{"formula": "AlN(10-10) surface with every topmost Al capped by one NH2 and every topmost N by one H", "case": "Al atom (in CH6AlN2; bonded to N and C, and to 2 N of the surface) of the adsorbed product of the step N-AlMe2* + N2H4 → N-AlMe(NHNH2)* + CH4 (earlier: AlMe3 monomer binds at N-H and loses Me as CH4), 1.08 nm⁻² coverage", "xc": "r²SCAN on r²SCAN+rVV10 geometries", "remark": "the product may have lower forms", "Bader charge of Al (ground state) [e]": 2.38, "Bader charge of Al (with the core hole, counting its charge) [e]": 2.60, "adsorbate's gain of Bader electrons with the core hole (which overstates the charge transfer)": 0.38}
{"formula": "AlMo3", "sg": "Pm-3n", "case": "Cr3Si-type crystal, [110] tensile test, cell otherwise free to relax", "xc": "DFT (r2SCAN)", "transverse strain (along [001], at 1% tensile strain) [%]": -0.2, "transverse strain (along [001], at 2.5% tensile strain) [%]": -0.4, "transverse strain (along [001], at 5% tensile strain) [%]": -0.8, "transverse strain (along [001], at 7.5% tensile strain) [%]": -1.2, "transverse strain (along [001], at 10% tensile strain) [%]": -1.6, "transverse strain (along [001], at 12.5% tensile strain) [%]": -2.0}
{"formula": "the aqueous cleavage of the Si-N bond of SiCl(OH)2-NHSiH3 (a cluster model of nitride with leftover Cl) by two HF", "case": "3 further explicit waters, etchant at 1 mol/L, its parts already together, associative path", "xc": "ωB97M-V/C-PCM//B3LYP-D4", "remark": "this method missed its lab check", "Gibbs energy of the product complex relative to the separated reactants (25 °C) [kJ/mol]": -75.0}
{"formula": "one zinc atom incorporated on the aluminum sublattice of RuAl at 4.2 Å below the Al/Ru-terminated (110) face", "xc": "RPBE on rescaled rev-vdW-DF2 geometries", "remark": "the same calculation in rev-vdW-DF2 missed its lab check on pure metals", "substitution energy (Zn taken from solid Zn, Al returned to solid Al) [eV]": 1.65}
{"formula": "wurtzite GaN", "case": "Li-Cd pair (Li_i–Cd_Ga), most stable configuration of each charge state", "xc": "HSEsol", "remark": "not checked against measurements", "transition level above valence band (+1/0) [eV]": 0.05, "pressure coefficient of the transition level's height above the valence band (+1/0) [meV/GPa]": -1, "pressure coefficient of the transition level's depth below the conduction band (+1/0) [meV/GPa]": 38}
{"formula": "amorphous ternary oxide containing indium and gallium in a mole ratio of 1 to 5", "case": "O atom (bonded to 3 Ga at 1.90 to 1.92 Å), defect-free, melt-quenched sample 5", "xc": "HSE06 on r²SCAN geometries", "remark": "such values missed their lab check; a learned potential made the glass", "quadrupole coupling C_Q of ¹⁷O [MHz]": 5.45}
{"formula": "tetragonal SrTiO3", "sg": "I4/mcm", "case": "Cu on Ti's site, net spin 1 μB at charge +2 and 0 μB at charge +1", "xc": "hybrid DFT (HSE06)", "remark": "depends on the cell's size; may include a distortion of the host itself", "mass-weighted displacement ΔQ between the charge states (+2/+1) [amu^½ Å]": 3.04, "largest displacement of an atom between the charge states (+2/+1) [Å]": 0.27}
{"formula": "interstitial B at the coincidence interface of B20 CoSi(001) with two sheets of graphene", "case": "most stable interstitial site, one solute atom per 0.77 nm², matched at 4:15 surface cells, rotated by 15°, graphene strained by 0.8% and -3%", "xc": "r²SCAN+rVV10", "remark": "not checked against measurements; an idealized interface, with no sites tried inside the graphene; r2SCAN probably overstates its magnetism; may not be fully relaxed; the host has moments that may be an artifact; the interface was relaxed in a higher electronic state", "segregation energy from an interstitial site in bulk CoSi (negative if bound) [eV]": -1.48}
{"formula": "nitrided SiO2 on the (11-20) face of 4H-SiC", "case": "C atom (bonded to 1 C at 1.63 Å and 3 Si at 1.91 to 1.95 Å; bonded to the added C; 3.6 Å into the 4H-SiC from the interface) at C on Si's site (charge 0; 2.3 Å into the 4H-SiC from the interface) in a stack", "xc": "PBEsol ΔSCF on HSE06 geometries", "remark": "atoms' shifts narrowly missed their lab check; one small model of the interface", "core-level C 1s binding-energy shift (relative to the same atom without the defect) [eV]": 0.66, "initial-state part of the C 1s shift (relative to the same atom without the defect) [eV]": 0.76, "final-state (screening) part of the C 1s shift (relative to the same atom without the defect) [eV]": -0.10}
{"formula": "clean α-Al2O3(1-102)", "case": "Cl atom (bonded to Si, and to Al of the surface) of intact adsorbed SiMe3Cl, 0.82 nm⁻² coverage", "xc": "PBEsol ΔSCF on r²SCAN+rVV10 geometries", "remark": "not checked against measurements; at best metastable, as a reacted form is lower", "core-level Cl 2p3/2 binding-energy shift (relative to Cl bonded to Si in gaseous SiMe3Cl) [eV]": 0.16}
{"formula": "clean β-Si3N4(0001) slab", "case": "Si atom (bonded to H and 3 C) of intact adsorbed SiHMe3, 0.67 nm⁻² coverage", "xc": "r²SCAN ΔSCF on r²SCAN+rVV10 geometries", "remark": "not checked against measurements; the surface is metastable, as it has a lower form; at best metastable, as a reacted form is lower", "core-level Si 2p3/2 binding-energy shift (relative to Si bonded to H and 3 C in gaseous SiHMe3) [eV]": 0.89, "initial-state part of the Si 2p3/2 shift (relative to Si bonded to H and 3 C in gaseous SiHMe3) [eV]": 2.27, "final-state (screening) part of the Si 2p3/2 shift (relative to Si bonded to H and 3 C in gaseous SiHMe3) [eV]": -1.38}
{"formula": "AsGa", "sg": "F-43m", "case": "Sb substituting for As at the Ga core of the Lomer edge dislocation, Burgers vector 1/2⟨110⟩, line along ⟨110⟩, glide plane (001), core structure: 5/7 ring, one defect per 16.0 Å of line", "xc": "DFT (r2SCAN)", "remark": "the crystal between the cell's cores is strongly sheared", "distance from Sb to its nearest atom (at the core, charge 0) [Å]": 2.67, "Löwdin charge of Sb (at the core, charge 0) [e]": 0.18, "distance of its best site from the core's centre (charge 0) [Å]": 2.6, "excess Voronoi volume of its best site in the clean core (charge 0) [%]": 23.7}
{"formula": "amorphous ternary oxide containing gallium and zinc in a mole ratio of 1 to 2", "case": "Ga atom (bonded to 5 O at 1.88 to 2.01 Å), defect-free, melt-quenched sample 3", "xc": "DFT (r2SCAN)", "remark": "such values missed their lab check; a learned potential made the glass", "quadrupole coupling C_Q of ⁷¹Ga [MHz]": 5.4, "field-gradient asymmetry η": 0.62}
{"formula": "F/Si(100) at a coverage of 8.5 atoms/nm² (starting from the clean p(2×2) buckled-dimer surface)", "case": "one impact of a neutral 25 eV Ar atom, incidence ⊥ surface, F 0.78 Å off the incident axis at height 1.4 Å, Si 0.24 Å off it at depth 0.1 Å, slab T = 0 K, depth from the top host atom (+ below, − above)", "xc": "r²SCAN molecular dynamics", "remark": "one trajectory, not a mean", "gain in potential energy (at 68.4 fs) [eV]": 8.71, "gain in potential energy (at 109.2 fs) [eV]": 13.42, "gain in potential energy (at 151.1 fs) [eV]": 18.20, "gain in potential energy (at 235.1 fs) [eV]": 15.58, "gain in potential energy (at 277.1 fs) [eV]": 12.82, "gain in potential energy (at 319.1 fs) [eV]": 13.83}
{"formula": "Ti-doped antipolar orthorhombic Pbca ZrO2 with 12.5% of the cation sites occupied by Ti", "case": "epitaxial constraint: polar phase (111), biaxial strain 0%, orientation of lowest energy for this phase, 1 SQS, Zr28Ti4O64", "xc": "r²SCAN+rVV10", "remark": "not checked against measurements", "shortest edge of the pseudocubic cell [Å]": 4.995, "middle edge of the pseudocubic cell [Å]": 5.053, "longest edge of the pseudocubic cell [Å]": 5.239}
{"formula": "amorphous HfO2 with 6.7 F per nm²", "case": "surface Hf atom (bonded to 3 O and 4 F, and to N of the adsorbate; 2.6 Å below the adsorbate-free surface's top heavy atom) beside intact adsorbed SiMe3(NHSiMe3), coverage 0.84 per nm²", "xc": "HSE06 ΔSCF on r²SCAN+rVV10 geometries", "remark": "its lab check passed, but had no case like this; one small patch, and a learned potential made the glass; the surface is metastable, as it has a lower form; less sure for a transition metal in a compound", "core-level Hf 4f7/2 binding-energy shift (relative to the substrate's own line) [eV]": 0.77}
{"formula": "single W adatom on the Al_0.75Mg_0.25 top layer of Al(111)", "xc": "RPBE", "remark": "the same calculation in r2SCAN+rVV10 missed its lab check on metal adatoms; the adatom is metastable, as it's lower once it enters or rearranges the surface; functionals disagree on its spin; the added element's arrangement is assumed", "adsorption energy from the free atom (negative if bound) [eV]": -3.877}
{"formula": "Mo(PhMe)2 adsorbed on Mo(110) precovered with 1.1 PhMe per nm²", "case": "1.75 nm² cell", "xc": "optB88-vdW//rev-vdW-DF2", "remark": "the same calculation in rev-vdW-DF2 missed its lab check on clean surfaces", "adsorption energy (negative if bound) [eV]": -1.66, "change in adsorption energy from the clean surface (positive if weaker) [eV]": 0.28}
{"formula": "one Br atom on free-standing graphene with a 55-77 Stone-Wales defect", "xc": "HSE06-D3(BJ) on r²SCAN+rVV10 geometries", "remark": "r2SCAN+rVV10 missed the one such barrier measured; bonds of the sheet break open; partly strain, at r2SCAN+rVV10's lattice constant", "energy relative to the free atom (at the transition state for passing through) [eV]": 6.76, "energy relative to ½ Br2 (at the transition state for passing through) [eV]": 7.92, "energy relative to an adatom on the pristine sheet (at the transition state for passing through) [eV]": 7.35}
{"formula": "Cl_O in low-density a-InGaZnO4 (5.53 g/cm³)", "case": "on a threefold-coordinated O site with Ga (1.81, 1.90 Å) and In (2.14 Å) neighbors in the pristine host", "xc": "DFT (r2SCAN)", "remark": "a learned potential made the glass; not checked against measurements; one site in one model", "Fermi level, counted upwards from the conduction band minimum, at which the ion takes two electrons and parts into a neutral O vacancy and a distant ion (charge +1) [eV]": 0.45}
{"formula": "Au at the coincidence interface of Ru(0001) with Ti-terminated TiN(111)", "case": "substituting on the most open Ru site, one solute atom per 1.01 nm², matched at 16:13 surface cells, rotated by 13.9°, TiN strained by 0.3% and 0.3%", "xc": "DFT (r2SCAN)", "remark": "not checked against measurements; an idealized interface, with no sites tried inside the TiN", "segregation energy from a substitutional site in bulk Ru (negative if bound) [eV]": -0.84}
{"formula": "zinc-blende SiGe", "sg": "F-43m", "case": "Co on Si's site, an ordered alloy, charge -1, spin 1, about Cs symmetry", "xc": "DD-PBE0 on HSE06 geometries", "net spin on all the Co atoms [electrons]": 1.77, "net spin on all the Ge atoms [electrons]": 0.10, "net spin on all the Si atoms [electrons]": 0.14}
{"formula": "Al3Ni2", "sg": "P-3m1", "case": "Re diffusing by the vacancy mechanism, at an Al lattice site with a paired Al vacancy, rich limits bounded by the pure elements or by spontaneously forming vacancies, no competing compounds included", "xc": "RPBE on r²SCAN geometries", "remark": "the same calculation in r2SCAN missed its lab check; diffusion in real samples may be far faster", "activation energy of diffusion with equilibrium vacancies (Ni-rich) [eV]": 2.82, "activation energy of diffusion with equilibrium vacancies (Al-rich) [eV]": 3.81}
{"formula": "Rh(hfac)(CO)2* → Rh(CF3C(O)CC(CF3)O)(CO)2* + H* step on a rhodium(111) surface precovered with 5.7 CO per nm²", "case": "1.57 nm² cell, hfac: hexafluoroacetylacetonate", "xc": "rev-vdW-DF2", "remark": "the barrier may be too high, as the path starts above the reactants' lowest state", "C-H distance in the transition state (breaking bond) [Å]": 1.60, "magnitude of the transition state's imaginary frequency (rigid slab) [cm-1]": 826, "net Bader charge on the adsorbate in the transition state [e]": -0.57, "zero-point correction to the forward barrier [eV]": -0.17}